m-zirconia, vacancy on the zirconium sublattice next to a vacancy on the oxygen sublattice, charge -1, spin 1/2, on the O site with 3 Zr at a mean 2.09 Å, about C1 symmetry, nucleus: Zr with 7 O at 2.05 to 2.27 Å, 4.63 Å from the atom with the most spin
functional: HSE06
remark: this charge is never the stable one; the isotropic part is numerically unsure by about 3 MHz; the isotropic part lacks core polarization
⁹¹Zr hyperfine interaction tensor eigenvalue closest to zero: -1.43 MHz
⁹¹Zr principal hyperfine coupling constant of intermediate magnitude: -1.43 MHz
A(⁹¹Zr) principal value (largest in magnitude): -3.88 MHz